First-principles data

compound, symmetry, theory, wavelength (dip in reflectance) [nm], reflectance (dip in reflectance) [%]
Ba2Au2In, No. 127, r²SCAN, 390, 33
Mo2C, No. 166, r²SCAN, 550, 45